Calculated properties

GLLB-SC gives silicon carbide [R3̄m] a calculated band gap E_g of 0.73 eV. Measurements on SiC (4H, P63mc) find a band gap of 3.26 eV (indirect). DFT (PBE) predicts that NbIrGe [Pnma] (-0.75% biaxial strain in the (001) plane) has a calculated band gap E_g of 0.00 eV. DFT (PBEsol) gives BeSe₂Zn [P3m1] (under +1.5% shear between [0001] and [112̄0]) a calculated band gap E_g of 2.00 eV. DFT (PBEsol) predicts that CrN₆NbTi₄ [P3̄m1] has a calculated band gap E_g of 0.00 eV.